DFT results

GaN, (B$_{\mathrm{Ga}}$–Li$_{\mathrm{Ga}}$) defect complex, charge -2, C1 symmetry, local vibrational mode: the 2nd highest of 8 found about its light atoms by DFT (r2SCAN) (remark: further local modes may be missing; may lie within the host's longitudinal optical band) => fraction of the mode's kinetic energy on one N atom 1.55 Å from the defect B atom 0.26, fractional contribution of the defect's boron atom to the kinetic energy of the mode 0.24, fraction of the mode's kinetic energy on one N atom 1.69 Å from the defect B atom 0.10, fraction of the mode's kinetic energy on one N atom 1.70 Å from the defect B atom 0.05, kinetic energy fraction of the mode localized on a N atom near the defect 0.05, fraction of the mode's kinetic energy on one N atom 1.72 Å from the defect B atom 0.04